Calculated properties

Compound & Space group & Case & Theory & Remark & Result \\
\hline
amorphous HfO$_{2}$ substrate with 6.7 OH sites per square nanometer bearing the surface-bound MoOCl$_{3}$ and Cl fragments of a dissociated MoOCl$_{4}$ molecule & - & reaction MoOCl3* + H2 → MoHOCl2* + HCl, 1.19 nm² periodic slab, gas held at 10 Pa & transition-state theory on HSE06-D3(BJ)//r2SCAN+rVV10 & not checked against measurements; a lower path may exist; one patch of a glass that a learned potential made; the precursor's own reaction is doubtful; the reference surface relaxed to a lower form & activation energy of the reaction from the adsorbed state, from the local Arrhenius slope at 250 °C 1.17 eV; log10 of the first-order rate constant for reaction of the adsorbed species, in s⁻¹, at 250 °C -2.6; log10 of the reaction probability per surface collision at 250 °C -14.4 \\
gas-phase dissociative electron attachment e⁻ + BCl2(OPh) → BCl2⁻ + OPh & - & - & B2GP-PLYP-D3(BJ)//ωB97X-D3(BJ) & not checked against measurements; spin-contaminated & thermodynamic threshold energy at 0 K 3.86 eV \\
the gas-phase reaction Rh(EtCp)(chd) → Rh(cyclo[CH2CHCHCHCHCH])(EtCp) + H & - & chd: 1,3-cyclohexadiene & optB88-vdW//PBE0-D3(BJ) & not checked against measurements & 298 K enthalpy of reaction 331.3 kJ/mol \\
zinc blende AlN with Nd on 25% of the cation sites & - & stress-free, one quasi-random Al36Nd12N48 cell & LDA & not checked against measurements & energy referenced to the wurtzite polymorph 100.0 meV per formula unit \\
breakup of the free negative ion SiFClBrI⁻ into SiFBrI and Cl⁻ fragments & - & - & ωB97M-V//ωB97X-D3(BJ) & not checked against measurements & D(0 K) 2.32 eV \\
the reaction Ti(CH3C(CH2)CH3)I3* → TiI3* + CH3C(CH2)CH3* on Al-terminated Al3Ti(110) & - & - & optB88-vdW//rev-vdW-DF2 & the same calculation in rev-vdW-DF2 missed its lab check; the saddle has no imaginary mode on a rigid slab & E$_{a}$ from the adsorbed reactant 0.23 eV \\
β-Si$_{3}$N$_{4}$(0001) with mixed NH$_{2}$ (6.0 per nm²) and NH (6.0 per nm²) termination & - & reaction N-H* + MoF6 → N-MoF5* + HF (first ligand exchange), 1.50 nm² supercell & r2SCAN+rVV10 & - & Bader partial charge of the reacting hydrogen atom at the transition state 0.62 e; Bader partial charge of the reacting molybdenum atom at the transition state 3.04 e; Bader partial charge of the reacting fluorine atom at the transition state -0.72 e \\
amorphous InGaZnO_x (In/Ga/Zn molar ratio 1/1/2) & - & O atom (neighbours Ga at 1.86 Å (which has 4 O), Zn at 2.09 Å (3 O), In at 2.12 Å (6 O), Zn at 2.13 Å (4 O); 3.5 Å from the defect) at an O vacancy (charge 0; the missing O was bonded to 3 In and 1 Zn; nearest metals In at 1.8 Å, Zn at 1.8 Å, In at 2.2 Å, In at 2.9 Å and Zn at 3.7 Å) & r2SCAN ΔSCF & not checked against measurements; a learned potential made the glass & O 1s chemical shift in binding energy, referenced to the average of all O sites in the defect-free film 0.09 eV \\
HZO & Pc & copper substitutional on hafnium, polar orthorhombic phase, Hf and Zr in alternate (001) planes, charge +1, spin 2, about C1 symmetry, nucleus: Hf with 7 O at 2.09 to 2.21 Å, 3.82 Å from the atom with the most spin & DD-PBE0 on HSE06 geometries & hardly checked against measurements for such a metal; this charge is never the stable one; a lower, rearranged state exists; the isotropic part lacks core polarization & ¹⁷⁷Hf Fermi contact hyperfine interaction -4.91 MHz; ¹⁷⁷Hf anisotropic hyperfine parameter b (A∥ = a + 2b) 0.10 MHz \\
a-InGaZnO$_{4}$ (cooling rate 270 K/ps) & - & In atom (bonded to 6 O; 2.59 Å from the defect) at an O vacancy holding two H (charge +2; as one H on metal and a hydroxyl; the missing O was bonded to 2 In and 2 Zn; nearest metals Zn at 1.7 Å, Zn at 1.9 Å, In at 2.9 Å, In at 3.4 Å and Ga at 3.5 Å) & r2SCAN & such values missed their lab check, which had only other elements; a learned potential made the glass; includes a lasting rearrangement of the glass & C_Q (e²qQ/h) of ¹¹⁵In -110 MHz; EFG tensor asymmetry 0.67 \\
amorphous In-Zn mixed oxide with a molar In-to-Zn ratio of 2:1 & - & H atom (neighbours In at 1.91 Å (which has 3 O), Zn at 1.99 Å (4 O), Zn at 2.07 Å (4 O); nearest O at 2.47 and 2.48 Å) at an O vacancy holding one H (charge 0; as H on metal; the missing O was bonded to 3 In; nearest metals In at 2.0 Å, In at 2.0 Å, In at 2.7 Å, In at 3.4 Å and In at 3.5 Å) & r2SCAN & a learned potential made the glass; it may ionize in a larger cell; this form is never the stable one in HSE06 & s contribution to the local spin moment in the PAW sphere 0.014 electrons \\
Ge-doped polar orthorhombic (Pca2_1) ZrO$_{2}$ with Ge on 3.12% of the cation sites and uncompensated vacancies on 1.56% of the O sites & - & stress-free, one Zr$_{31}$GeO$_{63}$ SQS, homogeneous ferroelectric reversal along the tetragonal-mediated path & LDA & the same calculation in r2SCAN+rVV10 missed its lab check; real films switch at far lower fields & ideal coercive field from the steepest point of the switching energy profile, forward 11.0 MV/cm; intrinsic coercive field for backward switching, from the steepest slope of the energy path 8.6 MV/cm \\
S at the fcc Ir Σ9 (221)[1$\bar{1}$0] symmetric tilt GB & - & A = 0.89 nm² per solute & r2SCAN & not checked against measurements & free-surface segregation energy, ΔE$_{seg}$^FS, relative to substitutional solute in bulk Ir, for the lowest-energy site on either fracture surface (negative = segregation favored) -5.16 eV \\
α-quartz silica & - & pair made of a zirconium substitutional on silicon and an oxygen monovacancy, charge -1, spin 1/2, about C1 symmetry, nucleus: Zr with 3 O at 1.98 to 2.01 Å, part of the defect and with the most spin & DD-PBE0 on HSE06 geometries & hardly checked against measurements for such a metal; the orbital term is left out, and may be large; the isotropic part lacks core polarization & ⁹¹Zr dipolar hyperfine term T (A∥ = a$_{iso}$ + 2T) 21.9 MHz \\
a regular Hf-O bond near the interface of HfO2/nitrided SiO2 on Si(001) & - & 1.1 Å into the amorphous SiO2 from interface 2, the first interface of SiO2 with HfO2, total charge 0, reaction: Hf-O + H2O → Hf-OH + H-O & r2SCAN + transition-state theory with a kT/h prefactor & one path at one site in one model; no saddle lies above both ends; not checked against measurements & lg(k$_{f}$/s⁻¹), ZPE-corrected, at 125 °C -13.9; lg(k$_{f}$/s⁻¹), ZPE-corrected, at 400 °C -2.7 \\
attack of H$_{3}$PO$_{4}$ on Si(OH)$_{3}$-OSn(OH)$_{3}$ (a cluster representing tin silicate) that breaks the Si–O bond in water & - & explicit solvation by 3 further H2O, 1 mol dm⁻³ etchant, associative mechanism as an alternative to the lowest route found & ωB97M-V/C-PCM//B3LYP-D4 & this method missed its lab check; the metal has fewer neighbors than in many solids, so may react far more easily than its film; the metal may hold too few waters; forms with a further bridge, which can be much lower, were left out & Gibbs free energy barrier at 25 °C (largest rise from the reactants or any preceding minimum) 65.6 kJ/mol \\
second transition state in the aqueous cleavage of the Si-Si bond of SiF3-Si(SiH3)3 (a cluster model of silicon) by OH⁻ & - & 3 further explicit waters, etchant at 1 mol/L, associative path; at this point: Si-Si breaks & ωB97M-V/SMD//B3LYP-D4 & - & Wiberg bond order (WBO) of the silicon–silicon bond to the leaving group 0.21; q$_{IAO}$(central Si) 2.02 e; leaving Si atom charge (IAO) -0.52 e \\
TiO$_{2}$(101) (anatase, initially bare) after HBr adsorption to a surface coverage of 3.4 per square nanometer & - & 1.16 nm² supercell & RPBE//r2SCAN+rVV10 & - & ΔV$_{vac}$ relative to the unmodified surface, referenced to the bulk-like potential in the slab interior 0.74 eV \\
La-doped wurtzite Al$_{0.67}$Sc$_{0.33}$N with La on 16.7% of cation sites & - & (0001) film, biaxial strain ε = 0%, one quasi-random cation arrangement in an Al$_{24}$Sc$_{16}$La$_{8}$N$_{48}$ cell & LDA & not checked against measurements & unit-cell parameter a 3.392 angstrom; c lattice parameter 5.079 angstrom \\
amorphous Al$_{2}$O$_{3}$ surface with an OH density of 7.2 nm⁻² & - & bis(cyclopentadienyl)dihydridomolybdenum adsorbed on a full inhibitor layer of acetylacetone (enol) (bound by Hacac + OH* → C5H7O2* + H2O; 3.6 per nm²), surface cell area 1.11 nm² & HSE06-D3(BJ)//r2SCAN+rVV10 & not checked against measurements; one patch of a glass that a learned potential made; the slab has a lower form & molecular ΔE$_{ads}$ (negative for binding) -0.67 eV \\
Cl-atom loss from the weakly bound gas-phase complex BCl$_{2}$(OH$_{2}$)⁻ to give BCl(OH$_{2}$)⁻ & - & - & ωB97M-V//ωB97X-D3(BJ) & not checked against measurements & D(0 K) 4.97 eV \\
interstitial H near the interface of Al2O3 on Al0.25Ga0.75N(0001) & - & 4.6 Å into the Al0.25Ga0.75N from interface 1, the Ga face, (0001), of Al0.25Ga0.75N against Al2O3, bonded to 1 N at charge +1, bonded to 1 Al + 2 Ga at charge -1 & TASK & one site in one model; its depth differs with its charge; the same calculation in HSE06 missed its lab check & E$_{t}$ − E$_{v}$ (+1/-1), Al$_{0.25}$Ga$_{0.75}$N 2.48 eV \\
CH$_{3}$CH$_{2}$CH_ad → CH$_{3}$CH$_{2}$C_ad + H_ad on δ-Ni$_{2}$Si (100) (Ni-terminated, axes b < a < c) & - & - & harmonic transition-state theory on rev-vdW-DF2 & this method missed its lab check on barriers & log10 of the rate constant of the forward reaction in s⁻¹ at 200 °C 6.9; log10 of the rate constant of the forward reaction in s⁻¹ at 300 °C 7.9; log10 of the rate constant of the forward reaction in s⁻¹ at 400 °C 8.7; log10 of the site-normalized backward rate constant in s⁻¹ at unit coverages, 300 °C 8.9 \\
interstitial H in amorphous In-Ga oxide (In:Ga = 1:2) & - & mean over sites, Fermi level at the conduction band minimum, against ½H2 & DD-PBE0 & a learned potential made the glass; not checked against measurements; some of its traps are shallow in r2SCAN, and may ionise in a larger cell & energy required to form the defect in charge state -1 0.21 eV \\
Li$_{5}$Tl$_{2}$ & R$\bar{3}$m & geometry optimized at the r²SCAN level & PBEsol + Boltzmann transport with a constant relaxation time & the same calculation in r2SCAN missed its lab check on Hall coefficients for a constant mean free path; a component's sign depends on the scattering that is assumed & normal Hall coefficient at 295 K (low field along a, negative for n-type conduction) -0.400 ×10⁻¹⁰ m³/C; ordinary part of the weak-field Hall coefficient at 295 K for H//c (R$_{H}$ < 0 if electron-like) 1.91 ×10⁻¹⁰ m³/C; directionally averaged low-field Hall coefficient R$_{0}$ at T = 295 K 0.371 ×10⁻¹⁰ m³/C \\
amorphous InGaZnO_x (In/Ga/Zn molar ratio 2/1/1) & - & Zn atom (bonded to 4 O; 2.63 Å from the defect) at interstitial H (charge -1; as a hydroxyl; nearest metals Ga at 2.3 Å, Ga at 2.4 Å, Zn at 2.6 Å, Zn at 2.6 Å and Zn at 2.6 Å) & HSE06 on r2SCAN geometries & such values missed their lab check; a learned potential made the glass; it may ionize in a larger cell; metals trap two of the electrons, and in HSE06 such forms are almost never as stable as charge +1 & ⁶⁷Zn quadrupole coupling constant (C_Q) -21.6 MHz \\
As DB [one Al, one Ga, one In back-bonded] near the Al$_{2}$O$_{3}$/As-terminated In$_{0.5}$Ga$_{0.5}$As(001) interface & - & 1.1 Å into the In0.5Ga0.5As from interface 1, the upper As-terminated (001) face of In0.5Ga0.5As against Al2O3, total charge +1, reaction: As-H + H in a bond of the channel → bare As + H2 & r2SCAN & one path at one site in one model; the bonds that change differ from those named; only H's modes are counted; not checked against measurements & ZPE correction to the forward barrier (H) -0.083 eV; zero-point energy contribution to the forward reaction barrier for deuterium -0.059 eV; ZPE correction to the reverse activation energy (H) -0.064 eV; zero-point vibrational energy correction to the reverse activation barrier, deuterium isotope -0.045 eV; ΔE$_{ZPE}$ (reaction, H) -0.019 eV; ZPE correction to ΔE$_{rxn}$ with D in place of H -0.013 eV \\
4H-SiC & P63mc & interstitial Ru, 4H polytype, charge -2, atom: Ru with 4 C at 2.09 to 2.11 Å and 6 Si at 2.26 to 2.28 Å, part of the defect & PBEsol ΔSCF on r2SCAN geometries & such values missed their lab check, which had only other elements & Ru 3d core-level shift with respect to Ru_Si in the 0 charge state -2.35 eV \\
tungsten carbide & P$\bar{6}$m2 & free-standing [2$\bar{1}$$\bar{1}$0] NW (diameter 1.21 nm), 32 atoms/cell, cell formula W$_{16}$C$_{16}$ & RPBE on rescaled r2SCAN geometries & functionals differ widely on its moments; its moments gain little, and may vanish with more k-points & electronic density of states at the Fermi energy, N(E$_{F}$) 0.452 states/(eV atom) \\
pristine Al(110) & - & recoil ejection of Al from the surface, primary knock-on atom: outermost Al with 7 Al–Al bonds to the surface, 4.102 eV along the outward normal, 0.90 nm² simulation cell, 0 K, one trajectory & r2SCAN molecular dynamics & - & potential energy change ΔV at 92.94 fs along the trajectory 3.32 eV; potential energy change ΔV at 116.28 fs along the trajectory 3.54 eV \\
Al$_{5}$W & P6$_{3}$22 & 0.2 atomic percent excess aluminum & PBEsol + dilute-defect thermodynamics & the same calculation in r2SCAN missed its lab check on diffusion in compounds; a lower path may exist; may depend on the cell's size & Q$_{eff}$ (E$_{f}$ + E$_{m}$) for diffusion via W interstitials, ⊥ c, 300 °C 8.16 eV \\
strontium triarsenide & C2/m & r2SCAN-optimized geometry, lattice parameters a > b > c & PBEsol & without dispersion, so weakly bound layers or chains may lie too far apart & resistivity-mean free path product ρλ in the constant-λ approximation (from the orientationally averaged conductivity) 124 ×10⁻¹⁶ Ω m² \\